Q: What does MACE-MPA-0 (machine-learned potential) give for tetragonal vanadium(V) sulfide (V2S5) [I4/mmm] (at 1.5 GPa)?
A: The enthalpy relative to the Cmmm structure is 196.8 meV/atom.

Task: estimate the GGA-PBEsol result for orthorhombic Ta2S5 [Pbam] (at 3 GPa).
Answer: enthalpy relative to the Cmmm structure -50.12 meV/atom

Q: What does GGA-PBE give for InNbO4 [I41md] (at 15 GPa) (remark: doubtful: it includes the strain energy of another functional's geometry)?
A: The enthalpy relative to the Cmmm structure is 20.60 meV/atom.

Q: What does GGA-PBE give for cubic CuCo [Pm-3m] (at 10 GPa) (remark: doubtful: it includes the strain energy of another functional's geometry)?
A: The enthalpy relative to the Cmmm structure is 76.69 meV/atom.